Simulation summary

We ran scalar-relativistic Hartree-Fock on an isolated pair of neutral He and Sn atoms (lowest electronic state found, classical scattering by the repulsive part of the potential, by centre-of-mass energy) (remark: not checked against measurements) and found that its momentum-transport cross section for collisions at 100 eV is 1.81 Å², its momentum-transport cross section for collisions at 300 eV is 0.880 Å², its momentum-transport cross section for collisions at 1000 eV is 0.358 Å² and its momentum-transport cross section for collisions at 3000 eV is 0.132 Å².

When an isolated pair of neutral Tc and Ba atoms (lowest electronic state found, classical scattering by the repulsive part of the potential, by centre-of-mass energy) is calculated with scalar-relativistic CCSD(T) (remark: not checked against measurements; less sure, as one determinant describes the pair poorly), the momentum-transport cross section for collisions at 100 eV is 5.36 Å², the momentum-transport cross section for collisions at 300 eV is 3.53 Å², the momentum-transport cross section for collisions at 1000 eV is 1.98 Å² and the momentum-transport cross section for collisions at 3000 eV is 1.07 Å².

When the isolated neutral Mo–Pb diatomic system (lowest-energy state found, classical scattering from the repulsive branch, as a function of c.m. collision energy) is calculated with scalar-relativistic LDA (remark: not checked against measurements), the momentum-transport cross section for collisions at 100 eV is 5.68 Å², the momentum-transport cross section for collisions at 300 eV is 3.63 Å², the momentum-transport cross section for collisions at 1000 eV is 2.09 Å² and the momentum-transport cross section for collisions at 3000 eV is 1.17 Å².

We ran scalar-relativistic r2SCAN on the isolated neutral La–Lu diatomic system (lowest-energy state found, classical scattering from the repulsive branch, as a function of c.m. collision energy) (remark: not checked against measurements) and found that its momentum-transport cross section for collisions at 100 eV is 5.57 Å², its momentum-transport cross section for collisions at 300 eV is 3.63 Å², its momentum-transport cross section for collisions at 1000 eV is 2.09 Å² and its momentum-transport cross section for collisions at 3000 eV is 1.18 Å².

We ran scalar-relativistic MP2 on the isolated neutral B–Br diatomic system (lowest-energy state found, classical scattering from the repulsive branch, as a function of c.m. collision energy) (remark: not checked against measurements) and found that its momentum-transport cross section for collisions at 100 eV is 2.35 Å², its momentum-transport cross section for collisions at 300 eV is 1.25 Å², its momentum-transport cross section for collisions at 1000 eV is 0.551 Å² and its momentum-transport cross section for collisions at 3000 eV is 0.221 Å².

We ran scalar-relativistic r2SCAN on the isolated neutral Br–I diatomic system (lowest-energy state found, classical scattering from the repulsive branch, as a function of c.m. collision energy) (remark: not checked against measurements) and found that its momentum-transport cross section for collisions at 100 eV is 5.35 Å², its momentum-transport cross section for collisions at 300 eV is 3.31 Å², its momentum-transport cross section for collisions at 1000 eV is 1.81 Å² and its momentum-transport cross section for collisions at 3000 eV is 0.944 Å².

When the isolated neutral Fe–Bi diatomic system (lowest-energy state found, classical scattering from the repulsive branch, as a function of c.m. collision energy) is calculated with scalar-relativistic r2SCAN (remark: not checked against measurements), the momentum-transport cross section for collisions at 100 eV is 4.85 Å², the momentum-transport cross section for collisions at 300 eV is 3.06 Å², the momentum-transport cross section for collisions at 1000 eV is 1.69 Å² and the momentum-transport cross section for collisions at 3000 eV is 0.927 Å².

When an isolated pair of neutral Ar and Ca atoms (lowest electronic state found, classical scattering by the repulsive part of the potential, by centre-of-mass energy) is calculated with scalar-relativistic LDA (remark: not checked against measurements), the momentum-transport cross section for collisions at 100 eV is 3.65 Å², the momentum-transport cross section for collisions at 300 eV is 2.03 Å², the momentum-transport cross section for collisions at 1000 eV is 0.925 Å² and the momentum-transport cross section for collisions at 3000 eV is 0.403 Å².

When the isolated neutral Co–Pt diatomic system (lowest-energy state found, classical scattering from the repulsive branch, as a function of c.m. collision energy) is calculated with scalar-relativistic CCSD(T) (remark: not checked against measurements; less sure, as one determinant describes the pair poorly), the momentum-transport cross section for collisions at 100 eV is 4.20 Å².

When the isolated neutral F–Mn diatomic system (lowest-energy state found, classical scattering from the repulsive branch, as a function of c.m. collision energy) is calculated with scalar-relativistic ωB97M-V (remark: not checked against measurements), the momentum-transport cross section for collisions at 100 eV is 2.19 Å², the momentum-transport cross section for collisions at 300 eV is 1.24 Å², the momentum-transport cross section for collisions at 1000 eV is 0.619 Å² and the momentum-transport cross section for collisions at 3000 eV is 0.272 Å².

We ran scalar-relativistic CCSD(T) on an isolated pair of neutral As and I atoms (lowest electronic state found, classical scattering by the repulsive part of the potential, by centre-of-mass energy) (remark: not checked against measurements) and found that its momentum-transport cross section for collisions at 100 eV is 5.05 Å² and its momentum-transport cross section for collisions at 300 eV is 3.13 Å².

We ran scalar-relativistic LDA on an isolated pair of neutral S and Sb atoms (lowest electronic state found, classical scattering by the repulsive part of the potential, by centre-of-mass energy) (remark: not checked against measurements) and found that its momentum-transport cross section for collisions at 100 eV is 4.25 Å², its momentum-transport cross section for collisions at 300 eV is 2.53 Å², its momentum-transport cross section for collisions at 1000 eV is 1.32 Å² and its momentum-transport cross section for collisions at 3000 eV is 0.635 Å².

When an isolated pair of neutral As and W atoms (lowest electronic state found, classical scattering by the repulsive part of the potential, by centre-of-mass energy) is calculated with scalar-relativistic ωB97M-V (remark: not checked against measurements), the momentum-transport cross section for collisions at 100 eV is 4.71 Å², the momentum-transport cross section for collisions at 300 eV is 3.01 Å², the momentum-transport cross section for collisions at 1000 eV is 1.69 Å² and the momentum-transport cross section for collisions at 3000 eV is 0.953 Å².

When the isolated neutral B–Ti diatomic system (lowest-energy state found, classical scattering from the repulsive branch, as a function of c.m. collision energy) is calculated with scalar-relativistic ωB97M-V (remark: not checked against measurements), the momentum-transport cross section for collisions at 100 eV is 1.84 Å², the momentum-transport cross section for collisions at 300 eV is 1.02 Å², the momentum-transport cross section for collisions at 1000 eV is 0.419 Å² and the momentum-transport cross section for collisions at 3000 eV is 0.163 Å².

We ran scalar-relativistic r2SCAN on the isolated neutral Ca–Rh diatomic system (lowest-energy state found, classical scattering from the repulsive branch, as a function of c.m. collision energy) (remark: not checked against measurements) and found that its momentum-transport cross section for collisions at 100 eV is 3.74 Å², its momentum-transport cross section for collisions at 300 eV is 2.39 Å², its momentum-transport cross section for collisions at 1000 eV is 1.33 Å² and its momentum-transport cross section for collisions at 3000 eV is 0.664 Å².

We ran scalar-relativistic PBE0 on the isolated neutral Li–Ru diatomic system (lowest-energy state found, classical scattering from the repulsive branch, as a function of c.m. collision energy) (remark: not checked against measurements) and found that its momentum-transport cross section for collisions at 100 eV is 1.89 Å², its momentum-transport cross section for collisions at 300 eV is 1.01 Å², its momentum-transport cross section for collisions at 1000 eV is 0.444 Å² and its momentum-transport cross section for collisions at 3000 eV is 0.173 Å².

When the isolated neutral B–O diatomic system (lowest-energy state found, classical scattering from the repulsive branch, as a function of c.m. collision energy) is calculated with scalar-relativistic MP2 (remark: not checked against measurements), the momentum-transport cross section for collisions at 100 eV is 1.13 Å², the momentum-transport cross section for collisions at 300 eV is 0.562 Å², the momentum-transport cross section for collisions at 1000 eV is 0.195 Å² and the momentum-transport cross section for collisions at 3000 eV is 0.0629 Å².

We ran scalar-relativistic PBE0 on the isolated neutral K–Mo diatomic system (lowest-energy state found, classical scattering from the repulsive branch, as a function of c.m. collision energy) (remark: not checked against measurements) and found that its momentum-transport cross section for collisions at 100 eV is 4.07 Å², its momentum-transport cross section for collisions at 300 eV is 2.46 Å², its momentum-transport cross section for collisions at 1000 eV is 1.28 Å² and its momentum-transport cross section for collisions at 3000 eV is 0.622 Å².

We ran scalar-relativistic LDA on an isolated pair of neutral Kr atoms (lowest electronic state found, classical scattering by the repulsive part of the potential, by centre-of-mass energy) (remark: the same calculation in r2SCAN missed its lab check on noble gases' repulsion below 80 eV) and found that its momentum-transport cross section for collisions at 100 eV is 5.07 Å², its momentum-transport cross section for collisions at 300 eV is 2.93 Å², its momentum-transport cross section for collisions at 1000 eV is 1.50 Å² and its momentum-transport cross section for collisions at 3000 eV is 0.787 Å².

When an isolated pair of neutral Rb and Ba atoms (lowest electronic state found, classical scattering by the repulsive part of the potential, by centre-of-mass energy) is calculated with scalar-relativistic MP2 (remark: not checked against measurements), the momentum-transport cross section for collisions at 100 eV is 6.17 Å², the momentum-transport cross section for collisions at 300 eV is 3.65 Å² and the momentum-transport cross section for collisions at 1000 eV is 1.90 Å².

When the isolated neutral K–Mn diatomic system (lowest-energy state found, classical scattering from the repulsive branch, as a function of c.m. collision energy) is calculated with scalar-relativistic MP2 (remark: not checked against measurements; less sure, as one determinant describes the pair poorly), the momentum-transport cross section for collisions at 100 eV is 3.13 Å², the momentum-transport cross section for collisions at 300 eV is 1.82 Å², the momentum-transport cross section for collisions at 1000 eV is 0.960 Å² and the momentum-transport cross section for collisions at 3000 eV is 0.453 Å².

We ran scalar-relativistic ωB97M-V on an isolated pair of neutral Co and As atoms (lowest electronic state found, classical scattering by the repulsive part of the potential, by centre-of-mass energy) (remark: not checked against measurements) and found that its momentum-transport cross section for collisions at 100 eV is 3.60 Å², its momentum-transport cross section for collisions at 300 eV is 2.29 Å², its momentum-transport cross section for collisions at 1000 eV is 1.23 Å² and its momentum-transport cross section for collisions at 3000 eV is 0.618 Å².

When the isolated neutral O–Ir diatomic system (lowest-energy state found, classical scattering from the repulsive branch, as a function of c.m. collision energy) is calculated with scalar-relativistic r2SCAN (remark: not checked against measurements), the momentum-transport cross section for collisions at 100 eV is 2.76 Å², the momentum-transport cross section for collisions at 300 eV is 1.75 Å², the momentum-transport cross section for collisions at 1000 eV is 0.942 Å² and the momentum-transport cross section for collisions at 3000 eV is 0.460 Å².

When an isolated pair of neutral Be and V atoms (lowest electronic state found, classical scattering by the repulsive part of the potential, by centre-of-mass energy) is calculated with scalar-relativistic CCSD(T) (remark: not checked against measurements; less sure, as one determinant describes the pair poorly), the momentum-transport cross section for collisions at 100 eV is 1.73 Å², the momentum-transport cross section for collisions at 300 eV is 0.898 Å², the momentum-transport cross section for collisions at 1000 eV is 0.362 Å² and the momentum-transport cross section for collisions at 3000 eV is 0.138 Å².

We ran scalar-relativistic ωB97M-V on an isolated pair of neutral F and Cs atoms (lowest electronic state found, classical scattering by the repulsive part of the potential, by centre-of-mass energy) (remark: not checked against measurements) and found that its momentum-transport cross section for collisions at 100 eV is 3.28 Å², its momentum-transport cross section for collisions at 300 eV is 2.04 Å², its momentum-transport cross section for collisions at 1000 eV is 1.00 Å² and its momentum-transport cross section for collisions at 3000 eV is 0.464 Å².

We ran scalar-relativistic CCSD(T) on an isolated pair of neutral Ir atoms (lowest electronic state found, classical scattering by the repulsive part of the potential, by centre-of-mass energy) (remark: not checked against measurements; less sure, as one determinant describes the pair poorly) and found that its momentum-transport cross section for collisions at 100 eV is 5.26 Å² and its momentum-transport cross section for collisions at 300 eV is 3.65 Å².

We ran scalar-relativistic LDA on an isolated pair of neutral Kr and W atoms (lowest electronic state found, classical scattering by the repulsive part of the potential, by centre-of-mass energy) (remark: not checked against measurements) and found that its momentum-transport cross section for collisions at 100 eV is 5.01 Å², its momentum-transport cross section for collisions at 300 eV is 3.19 Å², its momentum-transport cross section for collisions at 1000 eV is 1.79 Å² and its momentum-transport cross section for collisions at 3000 eV is 0.994 Å².

When the isolated neutral La–Au diatomic system (lowest-energy state found, classical scattering from the repulsive branch, as a function of c.m. collision energy) is calculated with scalar-relativistic CCSD(T) (remark: not checked against measurements), the momentum-transport cross section for collisions at 100 eV is 5.73 Å², the momentum-transport cross section for collisions at 300 eV is 3.85 Å², the momentum-transport cross section for collisions at 1000 eV is 2.30 Å² and the momentum-transport cross section for collisions at 3000 eV is 1.30 Å².

When the isolated neutral Ge–Cd diatomic system (lowest-energy state found, classical scattering from the repulsive branch, as a function of c.m. collision energy) is calculated with scalar-relativistic MP2 (remark: not checked against measurements), the momentum-transport cross section for collisions at 100 eV is 4.47 Å² and the momentum-transport cross section for collisions at 300 eV is 2.90 Å².

We ran scalar-relativistic PBE0 on the isolated neutral In–Os diatomic system (lowest-energy state found, classical scattering from the repulsive branch, as a function of c.m. collision energy) (remark: not checked against measurements) and found that its momentum-transport cross section for collisions at 100 eV is 5.52 Å², its momentum-transport cross section for collisions at 300 eV is 3.59 Å², its momentum-transport cross section for collisions at 1000 eV is 2.08 Å² and its momentum-transport cross section for collisions at 3000 eV is 1.18 Å².

When the isolated neutral Ne–Au diatomic system (lowest-energy state found, classical scattering from the repulsive branch, as a function of c.m. collision energy) is calculated with scalar-relativistic r2SCAN (remark: not checked against measurements), the momentum-transport cross section for collisions at 100 eV is 3.54 Å², the momentum-transport cross section for collisions at 300 eV is 2.15 Å², the momentum-transport cross section for collisions at 1000 eV is 1.11 Å² and the momentum-transport cross section for collisions at 3000 eV is 0.549 Å².

When the isolated neutral Fe–Mo diatomic system (lowest-energy state found, classical scattering from the repulsive branch, as a function of c.m. collision energy) is calculated with scalar-relativistic LDA (remark: not checked against measurements), the momentum-transport cross section for collisions at 100 eV is 3.49 Å², the momentum-transport cross section for collisions at 300 eV is 2.31 Å², the momentum-transport cross section for collisions at 1000 eV is 1.35 Å² and the momentum-transport cross section for collisions at 3000 eV is 0.713 Å².